Q: What does DFT-r2SCAN give for a neutral vacant Y site (Va$_{Y}$) in gamma-Y$_{2}$Si$_{2}$O$_{7}$ (Y-rich growth conditions)?
A: The unrelaxed formation energy E$_{f}$ is 17.00 eV and the net magnetic moment change Δμ is 3 Bohr magnetons.